monoclinic Al2 As2 Bi1 In1 in Pm / PBEsol / lowest optical phonon at the zone centre (negative if imaginary) 10.75 cm⁻¹
Cs2ZnSiTe4 in I-42m / PBEsol / lowest optical phonon at the zone centre (negative if imaginary) 36.44 cm⁻¹ / mean electronic relative permittivity 6.668 / long-wavelength refractive index (mean over directions) 2.582
rhombohedral Bi1 Na2 O6 Ta1 in R3, +1.6% biaxial (10-10) strain at constant perpendicular cell length / r²SCAN / lowest optical phonon at the zone centre (negative if imaginary) 71.14 cm⁻¹ / mean electronic relative permittivity 5.327 / long-wavelength refractive index (mean over directions) 2.308
tetragonal Cl5 K2 Sc1 in P4/mmm / WC / lowest optical phonon at the zone centre (negative if imaginary) -28.71 cm⁻¹
rhombohedral Al3 La1 Pt4 in R-3m, ε_biax = +2.25% in the (11-20) plane / HSE06 / lowest optical phonon at the zone centre (negative if imaginary) 61.38 cm⁻¹
triclinic Ge2 Pb1 Si8 Sn1 in P1, ε_biax = -1.2% in the (010) plane / r²SCAN / lowest optical phonon at the zone centre (negative if imaginary) 59.55 cm⁻¹
monoclinic Ag4 Cu1 Pt1 in C2/m / PET-MAD-S 1.6 (machine-learned potential) / lowest optical phonon at the zone centre (negative if imaginary) 73.74 cm⁻¹
LaPdAuAg in R3m / PBEsol / lowest optical phonon at the zone centre (negative if imaginary) 55.32 cm⁻¹ / resistivity from phonons at 300 K (in the basal plane) 20.23 μΩ cm / resistivity from phonons at 300 K (along c) 55.57 μΩ cm / electron-phonon coupling constant λ 0.385 / electrons' mean free path at 300 K 6.784 nm
rhombohedral Ag1 Bi2 Sc3 Se8 in R3m / HSE06 / lowest optical phonon at the zone centre (negative if imaginary) 47.47 cm⁻¹
C49 TiSi2 in Cmcm / PBEsol / lowest optical phonon at the zone centre (negative if imaginary) 196.6 cm⁻¹
tetragonal Al1 Mo4 in I4/m / EAM (force field) / lowest optical phonon at the zone centre (negative if imaginary) 146.5 cm⁻¹
tetragonal Ag1 Al1 Cd2 S4 in I-42m / PET-MAD-S 1.6 (machine-learned potential) / lowest optical phonon at the zone centre (negative if imaginary) 45.46 cm⁻¹ / mean lattice thermal conductivity at 300 K 2.235 W/(m K) / lattice thermal conductivity across the c axis at 300 K 2.292 W/(m K) / lattice thermal conductivity along the c axis at 300 K 2.119 W/(m K) / mean lattice thermal conductivity at 300 K with a single isotope of each element 2.247 W/(m K)
tetragonal Ga2 Te3 in I4_1md, +1.5% biaxial (001) strain at constant perpendicular cell length / PBEsol / lowest optical phonon at the zone centre (negative if imaginary) 25.32 cm⁻¹
CsVOBr3Cl in P1, on the lattice of RbVOBr3Cl / r2SCAN+rVV10 / lowest optical phonon at the zone centre (negative if imaginary) 61.66 cm⁻¹
rhombohedral Ca2 Pd3 Si1 in R-3m / HSE06 / lowest optical phonon at the zone centre (negative if imaginary) 78.17 cm⁻¹
TiNbVW in F-43m / HSEsol+SOC / lowest optical phonon at the zone centre (negative if imaginary) 155.4 cm⁻¹
SnSi6C in P3m1, at 5 GPa / PET-MAD-S 1.6 (machine-learned potential) / lowest optical phonon at the zone centre (negative if imaginary) 60.34 cm⁻¹
monoclinic C4 Cd1 N4 Pb1 S4 in C2 / PBEsol / lowest optical phonon at the zone centre (negative if imaginary) 41.35 cm⁻¹ / mean electronic relative permittivity 4.218 / long-wavelength refractive index (mean over directions) 2.054
Al3Ga2Sb2As3 in Cm / PBEsol / lowest optical phonon at the zone centre (negative if imaginary) 50.31 cm⁻¹
orthorhombic C1 Mg1 Sc1 Sn1 Ti1 in Pmmm, +2.25% strain applied along the [010] axis / HSE06 / lowest optical phonon at the zone centre (negative if imaginary) 121.3 cm⁻¹
RuNiCu2Al4 in Pmmm / PBEsol / lowest optical phonon at the zone centre (negative if imaginary) 106.6 cm⁻¹ / electron-phonon coupling constant λ 0.350 / electrons' mean free path at 300 K 12.23 nm
orthorhombic Ge1 Ni2 Si5 Sr2 in Amm2, at 4 GPa / PBEsol / lowest optical phonon at the zone centre (negative if imaginary) 114.1 cm⁻¹
tetragonal Ba1 Cu1 Te2 in I-4m2 / WC / lowest optical phonon at the zone centre (negative if imaginary) 33.77 cm⁻¹
trigonal Ga1 O6 Sb1 Te1 in P312 / PBEsol / lowest optical phonon at the zone centre (negative if imaginary) 59.57 cm⁻¹